Computed values

compound & space group & case & method & remark & harmonic average of the effective mass of holes over crystal directions [m_e] \\
\hline
C4S6 & P21/c & at 1.5 GPa & LDA & doubtful & 1.575 \\